DFT results

ZrPd2Pt5 [Fmmm]; DFT (r2SCAN); avg. Im ε<sub>inter</sub> for λ from 800 to 2500 nm 62
yttrium palladium germanide Y<sub>2</sub>PdGe<sub>6</sub> [No. 38]; DFT (r2SCAN); CIE L* 81; CIE 1976 a* coordinate 0.00; CIELAB b* (+ yellow, − blue) 3; chroma in the CIE L*a*b* colour space 3
C<sub>8</sub>H<sub>8</sub>I<sub>2</sub> [No. 14]; r²SCAN+rVV10; energy offset between the first and second valence bands 0.00 eV
CaBi [C2/m]; r²SCAN+rVV10; unscreened free-carrier plasma energy ħω_p 2.58 eV; unscreened plasma energy (minimum over polarisation directions) 1.40 eV; lowest bulk plasmon energy 11.11 eV; solar-weighted absorptance of an optically thick sample 59 %; visible transmittance T<sub>vis</sub> at a film thickness of 10 nm 26 %; spectral extent of optical hyperbolicity 0.16 eV